β-Si3N4(0001) with 6.0 OH and 6.0 NH per nm², tetrakis(tert-butoxo)hafnium adsorbed, 1.50 nm² cell | r2SCAN+rVV10 (remark: the slab has a lower form) | d(O_ads–H_surf), shortest: 1.71 Å | maximum Hf-O bond strain in the molecule on adsorption: 4 % | sum of the Bader net atomic charges over the adsorbed molecule: 0.09 e
a-SiO2 with a surface OH coverage of 4.1 per nm², MoO2Br2 adsorbed, 1.45 nm² cell | r2SCAN+rVV10 (remark: one patch of a glass that a learned potential made; the slab has a lower form) | d(O_ads–H_surf), shortest: 1.87 Å | sum of the Bader net atomic charges over the adsorbed molecule: 0.04 e